TASK run on near-interface Mo vacancy in the amorphous HfO2/monolayer MoS2 stack, 3.1 Å into monolayer MoS2 from interface 2, site bonded to 6 S (remark: one site in one model; a metastable level in HSE06; the carrier is trapped on other atoms nearby; not converged with the cell's size; the same calculation in HSE06 missed its lab check) finished: trap energy above the valence band of 1L MoS2, +1/0 transition = 0.55 eV
HSE06+D3(BJ) run on O vacancy near the interface of amorphous Al2O3 on monolayer MoS2, z = 1.5 Å into a-Al2O3 (z = 0 at interface 1), bonding neighbors: 3 Al (remark: one site in one model; one charge is only metastable; includes a wider rearrangement of the stack; not converged with the cell's size; a lower structure may be missing; this method missed its lab check) finished: trap energy above the valence band of 1L MoS2, +2/0 transition = 2.86 eV, (+2/0) transition level below the conduction band minimum of monolayer MoS2 = -0.74 eV, (+2/0) charge transition level above the a-Al2O3 VBM = 3.47 eV, EC − Et (+2/0, a-Al2O3) = 1.97 eV